First-principles data

When a sheet of InGaS2 [P3m1] (4 layers) is calculated with MACE-MPA-0+D3(BJ) (machine-learned potential), the cleavage energy is 0.37 J/m².